Simulation summary

rhombohedral GeSi2Te3 (No. 160) by optB86b-vdW => formation energy 0.03 eV/atom
hexagonal OZr3 (No. 193) by r²SCAN => shear modulus 36 GPa, Young's modulus 99 GPa